Calculated properties

Crystal & lab value & Functional & Remark & Result \\
\hline
Fm-3m Ag(111) on C2/c Y2MoO6(110) & - & r2SCAN+rVV10 & - & minimum atom–atom distance between film and substrate 2.29 Å; interface dipole (ID) -0.423 eV \\
Fm-3m ThO2(110) on I-42d CuInSe2(110) & - & r2SCAN+rVV10 & - & interface separation energy 1.20 J/m^2; minimum atom–atom distance between film and substrate 1.97 Å; interface dipole (ID) -2.46 eV \\
Rb2Se(110) grown on BeTe(110) & - & r2SCAN+rVV10 & - & interface separation energy 0.560 J/m^2; minimum atom–atom distance between film and substrate 2.17 Å; interface dipole (ID) -2.77 eV \\
In/GaAs(001) & In on GaAs: Schottky barrier for electrons 0.83 eV (300 K, n-type), Schottky barrier for holes 0.55 eV (single crystal, (110) face, in situ cleaved, p-type, UPS) & r2SCAN with HSE06 band edges & this method failed a lab check: a barrier's change between two contacts on one III–V crystal; this method failed a lab check: a barrier's change between two nitrides or other such compounds on Si or Ge & n-type SBH 0.849 eV; p-type SBH 0.376 eV \\
hexagonal MoTe2(0001)/CaCl2(010) interface & - & r2SCAN+rVV10 with HSE06 band edges & - & band offset VBM(MoTe2) − VBM(CaCl2) 3.38 eV; band offset CBM(MoTe2) − CBM(CaCl2) -2.46 eV \\
P63mc BeO(10-10) on P312 SrGeTeO6(11-20) & - & r2SCAN+rVV10 & - & interface separation energy 1.06 J/m^2; minimum atom–atom distance between film and substrate 1.62 Å; interface dipole (ID) 0.772 eV \\
Pbcm CaNb2O4(100) on Pnma SrZrO3(010) & - & r2SCAN+rVV10 with HSE06 band edges & - & band offset VBM(CaNb2O4) − VBM(SrZrO3) 3.65 eV; band offset CBM(CaNb2O4) − CBM(SrZrO3) 0.443 eV \\
ZnSe(110)/LaOF(100) interface & - & r2SCAN+rVV10 with HSE06 band edges & - & band offset VBM(ZnSe) − VBM(LaOF) 2.09 eV; band offset CBM(ZnSe) − CBM(LaOF) -1.96 eV \\
Ba2BiSbO6(10-14)/CuGaSe2(101) interface & - & r2SCAN+rVV10 with HSE06 band edges & - & band offset VBM(Ba2BiSbO6) − VBM(CuGaSe2) -1.08 eV; band offset CBM(Ba2BiSbO6) − CBM(CuGaSe2) 0.260 eV \\
BaMg2As2(10-11) grown on CuInSe2(101) & - & r2SCAN+rVV10 & - & interface separation energy 0.614 J/m^2; minimum atom–atom distance between film and substrate 2.34 Å; interface dipole (ID) -1.03 eV \\
Pd(111) on LiGaO2(010) (β-NaFeO2 structure) & - & r2SCAN+rVV10 with HSE06 band edges & - & n-type SBH 2.21 eV \\
Ag(001)–TiO2-terminated SrTiO3(001) (cubic perovskite type) interface & - & r2SCAN+rVV10 & - & film–substrate separation 2.43 Å \\